Computed values

* cubic scandium(III) oxide, pair made of an O vacancy and an interstitial H atom, charge +1, C1 symmetry, local vibrational mode: the 2nd highest of 3: r2SCAN (remark: the H fills the vacancy) share of the mode's kinetic energy (on the defect's H) 0.95, angle of the motion from a ⟨111⟩ direction (for the defect's H) 12 degrees
* zinc(II) oxide, Ir-on-Zn substitution, charge +2, spin 1/2, about Cs symmetry, nucleus: O with 4 Zn at 1.94 to 1.98 Å, 5.05 Å from the atom with the most spin, mean of 2 alike: HSE06 (remark: sensitive to the k-mesh) quadrupole coupling eQVzz/h of ¹⁷O -0.41 MHz, field-gradient asymmetry η 0.17, net spin on the atom (in its Voronoi cell) 0.005 electrons, net p spin on the atom (in its PAW sphere) 0.004 electrons
* ordered Ga0.75Al0.25P (P-43m), Ti-on-Al substitution, an ordered alloy, in the growth that favours it most, with chemical potentials relative to the elements of -1.6 eV for Ti and -0.45 eV for Al: r2SCAN with HSE06 band edges (remark: not checked against measurements) formation energy with Fermi level at valence band top (charge +1) 1.10 eV, formation energy with Fermi level at valence band top (charge 0) 2.08 eV, formation energy with Fermi level at valence band top (charge -1) 3.75 eV, formation energy with Fermi level in mid gap 2.08 eV
* HfF4(100) slab with one more HfF4 unit, ligand transfer F* + Sn(acac)2 → acac* + SnF(acac), which hands acac to the added Hf atom (originally bonded to 6 F), 1.52 nm² cell: r2SCAN+rVV10 Bader charge of the reacting Hf atom at the transition state 2.88 e, Bader charge of the reacting F atom at the transition state -0.74 e, Bader charge of the reacting Sn atom at the transition state 1.51 e
* the first transition state in the aqueous cleavage of the Si-C bond of SiF3-C2H5 (a cluster model of a low-k film, as made or after a plasma) by HF, 3 further explicit waters, etchant at 1 mol/L, associative path; at this point: Si-F forms and H transfer: ωB97M-V/SMD//B3LYP-D4 Si-C Wiberg bond order (bond to the leaving group) 0.82, intrinsic atomic orbital charge on the central Si 1.97 e, intrinsic atomic orbital charge on the leaving C -0.74 e, Si-F Wiberg bond order (forming bond) 0.17
* amorphous ternary oxide containing gallium and zinc in a mole ratio of 5 to 1, O atom (of a hydroxyl; neighbours Ga at 1.86 Å (which has 4 O), Ga at 1.90 Å (5 O); H at 0.983 Å; 0.98 Å from the defect) at interstitial H (charge +1; as a hydroxyl; nearest metals Ga at 2.4 Å, Ga at 2.6 Å, Ga at 2.6 Å, Ga at 2.8 Å and Ga at 3.4 Å), 1 eV broadening, energy scale calibrated to ZnO's measured peak: r2SCAN with half a core hole (remark: such values missed their lab check; a learned potential made the glass; includes a lasting rearrangement of the glass) onset of the O K-edge absorption (where the cross-section reaches 0.25 Mb) 534.69 eV, centroid of the O K-edge absorption (over 528 to 548 eV) 540.75 eV, peak energy of the O K-edge absorption (the only peak) 540.8 eV
* gas-phase reaction Sn(CH3)3(OH) + H2O → Sn(CH3)2(OH)2 + CH4: PBE0-D3(BJ)//ωB97X-D3(BJ) reaction enthalpy at 298 K -52.0 kJ/mol
* amorphous ternary oxide containing indium and gallium in a mole ratio of 1 to 5, O atom (bonded to 3 Ga; 3.54 Å from the defect) at an O vacancy (charge +2; the missing O was bonded to 3 Ga; nearest metals Ga at 1.8 Å, Ga at 1.9 Å, Ga at 3.3 Å, Ga at 3.5 Å and Ga at 3.6 Å): r2SCAN (remark: not checked against measurements; a learned potential made the glass; includes a lasting rearrangement of the glass; without the cell's charged background, about 0.2 eV higher per unit of positive charge; with the core hole its sign may differ) initial-state O 1s binding-energy shift (relative to its element's mean in the defect-free film) 0.33 eV, initial-state O 1s binding-energy shift (relative to the same atom without the defect) 0.03 eV
* Br-Ge(111) surface with each top Ge atom singly terminated, etch step (*Ge)3GeBr + Br2(g) → (*Ge)2GeBr2 + *GeBr (Br2 breaking the Ge-Ge back bond), 1.25 nm² cell: rev-vdW-DF2//r2SCAN+rVV10 (remark: not checked against measurements; other bonds change too) reaction energy (from the separated reactants to the product) -0.20 eV
* nickel monosilicide (Pnma), palladium atoms randomly occupying nickel lattice sites, 3.1 per 100 lattice sites, or 6% of the Ni sites, atoms at rest, averaged over directions: r2SCAN + Kubo-Greenwood on PBEsol geometries (remark: the extrapolation to zero broadening is over 20% unsure; may be somewhat high, as the method gives the perfect crystal a resistivity too) residual resistivity 4.0 μΩ cm, residual resistivity per defect concentration 1.3 μΩ cm per % of sites
* amorphous Si40O40N18C10H14 cell representing SiOCN with 11 at.% H, reaction Si-N + H2S → Si-SH + H-N of one molecule with one Si-N bond, at one 1.81 Å bond picked as typical, with the attacked Si bonded to 2 O and 2 N, and the leaving N to 3 Si at angles of 106° and 127° to the bond: r2SCAN on r2SCAN+rVV10 geometries (remark: barely checked against measurements; the glass is a bond-switching model; probably about 0.2 eV too low, to judge by coupled cluster on molecules) transition-state energy (relative to the free gas and the empty glass) 2.45 eV, activation barrier (from the molecule's lowest state beside the bond) 2.52 eV
* [Au(C2H4NO2)(OH)(H2O)]⁺ cation in water, square planar, singlet, ligand bound by 1 amine N and 1 carboxyl O; ligand, in any protonation state: glycinate: ωB97M-V/SMD//B3LYP-D4 with no outer waters Wiberg bond order from Au to the ligand's amine N 0.51, Wiberg bond order from Au to the ligand's carboxyl O 0.36, Wiberg bond order from Au to hydroxide 0.53, Wiberg bond order from Au to water 0.29
* clean (001) face of TiSi2 in the C54 structure, Si atom (bonded to 2 Cl, and to 2 Si and 2 Ti of the surface) of intact adsorbed SiCl2, coverage 0.64 per nm²: r2SCAN+rVV10 (remark: the thin slab distorts; the surface is metastable, as it has a lower form; at best metastable, as a reacted form is lower) bond length Si-Cl 2.15 Å, bond length Si-Si (to the surface) 2.24 Å, bond length Si-Ti (to the surface) 2.84 Å, height above the adsorbate-free surface's top heavy atom 1.5 Å
* aqueous SiF3-OSiH3 + OH⁻ reaction (Si–O cleavage, SiO2 cluster model), 2 further explicit waters, etchant at 1 mol/L, associative path: ωB97M-V/SMD//B3LYP-D4 (remark: this method missed its lab check) gas-phase electronic part of the Gibbs energy barrier at 25 °C 116.7 kJ/mol, continuum solvation part of the Gibbs energy barrier at 25 °C -42.6 kJ/mol, zero-point part of the Gibbs energy barrier at 25 °C -11.0 kJ/mol, thermal enthalpy part of the Gibbs energy barrier at 25 °C -6.6 kJ/mol, entropic (-TΔS) part of the Gibbs energy barrier at 25 °C 15.7 kJ/mol
* Hf_Mo + H adatom pair in a suspended 2H-MoSe2 monolayer: dielectric-dependent range-separated hybrid r2SCAN (remark: depends on the cell's size; the same atoms are lower as another defect; a charge is only barely stable; such values missed their lab check) transition level above valence band (+1/0) 0.12 eV, transition level below conduction band (+1/0) 2.31 eV, transition level relative to the vacuum level (+1/0) -5.86 eV
* o-hafnium dioxide (Pca21), pair made of a C-on-O substitution and an O vacancy, charge +1, spin 1/2, on the O site with 4 Hf at a mean 2.18 Å and the O site with 4 Hf at a mean 2.18 Å, about C1 symmetry, nucleus: Hf with 6 O at 1.99 to 2.84 Å and 1 C at 2.15 Å, 2.15 Å from the atom with the most spin: PBEsol on HSE06 geometries (remark: this charge is never the stable one; the electron may be partly the host's own; the isotropic part lacks core polarization) isotropic ¹⁷⁷Hf hyperfine coupling a -10.6 MHz, axial ¹⁷⁷Hf hyperfine coupling b (A∥ = a + 2b) -0.82 MHz
* non-polar orthorhombic HfO2 (space group Pbcn) doped with 6.25 cat.% La and charge-balanced by oxygen vacancies on 1.56% of oxygen sites, clamped to the polar phase's (111) plane at +2% biaxial strain, in its own lowest orientation, one quasi-random Hf30La2O63 cell: HSE06 on r2SCAN+rVV10 geometries (remark: not checked against measurements) highest filled level relative to the polar Pca21 film's (aligned at the anions) -0.15 eV, lowest empty level relative to the polar Pca21 film's (aligned at the anions) -0.24 eV
* CH3CH2OH* decomposition to CH2CH2OH* + H* over Ir(111) in the presence of coadsorbed ethylcyclopentadienyl (EtCp) at 1.9 nm⁻², 1.61 nm² cell: optB88-vdW//rev-vdW-DF2 (remark: the same calculation in rev-vdW-DF2 missed its lab check on clean surfaces' barriers; it binds differently on the clean surface; the clean surface's cell may differ in width) energy of the transition state less that on the clean surface, both relative to the gas 0.29 eV
* SiON wet-etch step in which HF2⁻ cleaves the Si-O bond of the model cluster Si(OH)3-OSi(NH2)3 in water, 3 further explicit waters, etchant at 1 mol/L, associative path: B3LYP-D4/C-PCM (remark: this method missed its lab check) Gibbs energy rise at 25 °C (between the two points that set ωB97M-V's barrier) 58.9 kJ/mol
* bare TiO2 anatase (101), reaction Ti(CH3COO)4* + 4 H* (on O) → Ti vacancy holding 4 H + Ti(CH3COO)4(g) at a top Ti atom (originally bonded to 5 O), 1.55 nm² cell: r2SCAN+rVV10 (remark: not checked against measurements; a state may be metastable; the last uptake includes an O atom's return to its site) desorption energy of the etch product 3.65 eV
* the gas-phase oxidative addition NbCp(CO)3 + CH4 → NbH(CH3)Cp(CO)3: ωB97X-D3(BJ) C-H distance (broken bond, in the product) 2.59 Å, C-H Mayer bond order (broken bond, in the product) 0.00, Nb-C distance (new bond in the product) 2.33 Å, Nb-C Mayer bond order (new bond in the product) 0.98, Nb-H distance (new bond in the product) 1.79 Å, Nb-H Mayer bond order (new bond in the product) 0.75
* hexagonal germanium oxide, Sc-on-Ge substitution: DD-RSH-CAM distance from the Sc atom to its nearest neighbour, O (charge +3) 1.84 Å, displacement of the Sc atom from the lattice site (charge +3) 1.57 Å, distance from the Sc atom to its nearest neighbour, O (charge 0) 1.89 Å, displacement of the Sc atom from the lattice site (charge 0) 0.36 Å, distance from the Sc atom to its nearest neighbour, O (charge -1) 1.93 Å, displacement of the Sc atom from the lattice site (charge -1) 0.15 Å
* SiH2I2 on Me-amd-precovered Co/Si-terminated CoSi(100) (3.2 Me-amd/nm²), 1.56 nm² cell, Me-amd: N,N'-dimethylacetamidinate: optB88-vdW//rev-vdW-DF2 (remark: the same calculation in rev-vdW-DF2 missed its lab check on clean surfaces; it may split as it lands; an adsorbate has partly split; an adsorbed state may be short-lived; the layer has a lower arrangement that the search missed; the clean surface's cell may differ in width; it binds differently on the clean surface) change in adsorption energy from the clean surface (positive if weaker) 1.62 eV
* polar orthorhombic Pca21 phase of ZrO2 codoped with nitrogen on 1.56% and chlorine on 1.56% of the anion sites, stress-free, Zr32O62NCl cell: LDA (remark: not checked against measurements) lattice constant a 5.229 Å, lattice constant b 5.034 Å, lattice constant c 5.046 Å